{"formula": "Zr2Nb4Ge3C3", "sg": "C2/c", "xc": "r2SCAN meta-GGA", "4d-projected electron count per Zr site in the occupied bands": 3.0, "Zr 4d-band center vs. E_F (occupied states) [eV]": -3.15, "4d-projected electron count per Nb site in the occupied bands": 4.1, "Nb 4d-band center vs. E_F (occupied states) [eV]": -3.28, "4s-projected electron count per Ge site in the occupied bands": 1.4, "Ge 4s-band center vs. E_F (occupied states) [eV]": -8.92}
{"formula": "tetragonal triuranium silicide", "xc": "r2SCAN meta-GGA", "6d-projected electron count per U site in the occupied bands": 2.7, "U 6d-band center vs. E_F (occupied states) [eV]": -2.38, "5f-projected electron count per U site in the occupied bands": 3.0, "U 5f-band center vs. E_F (occupied states) [eV]": -0.95, "3p-projected electron count per Si site in the occupied bands": 2.2, "Si 3p-band center vs. E_F (occupied states) [eV]": -2.78}
{"formula": "ScNi3B2", "sg": "#74", "xc": "r2SCAN meta-GGA", "3d-projected electron count per Sc site in the occupied bands": 1.9, "Sc 3d-band center vs. E_F (occupied states) [eV]": -2.89, "3d-projected electron count per Ni site in the occupied bands": 8.7, "Ni 3d-band center vs. E_F (occupied states) [eV]": -2.88, "2p-projected electron count per B site in the occupied bands": 2.8, "B 2p-band center vs. E_F (occupied states) [eV]": -4.62}
{"formula": "Sr2AuIn2", "sg": "#38", "xc": "r2SCAN meta-GGA", "5d-projected electron count per Au site in the occupied bands": 9.8, "Au 5d-band center vs. E_F (occupied states) [eV]": -4.58, "5s-projected electron count per In site in the occupied bands": 1.5, "In 5s-band center vs. E_F (occupied states) [eV]": -5.29, "5p-projected electron count per In site in the occupied bands": 2.7, "In 5p-band center vs. E_F (occupied states) [eV]": -1.65}
{"formula": "CuScSn2Se5", "sg": "#36", "xc": "r2SCAN+rVV10", "3d-projected electron count per Cu site in the occupied bands": 9.6, "Cu 3d-band center vs. E_F (occupied states) [eV]": -2.52, "3d-projected electron count per Sc site in the occupied bands": 1.7, "5s-projected electron count per Sn site in the occupied bands": 1.7, "Sn 5s-band center vs. E_F (occupied states) [eV]": -5.79, "5p-projected electron count per Sn site in the occupied bands": 1.8}
{"formula": "Rh5IrIn6", "sg": "#10", "xc": "r2SCAN meta-GGA", "5p-projected electron count per In site in the occupied bands": 2.0, "In 5p-band center vs. E_F (occupied states) [eV]": -4.29}
{"formula": "Ba3Sr2CaO6", "sg": "C2/m", "xc": "r2SCAN meta-GGA", "5p-projected electron count per Ba site in the occupied bands": 5.9, "occupied Ba 5p band center relative to the valence band maximum [eV]": -10.75, "2p-projected electron count per O site in the occupied bands": 5.4, "occupied O 2p band center relative to the valence band maximum [eV]": -0.74}
{"formula": "CsScIn2I6", "sg": "#146", "xc": "r2SCAN+rVV10", "5p-projected electron count per I site in the occupied bands": 5.4, "occupied I 5p band center relative to the valence band maximum [eV]": -2.53}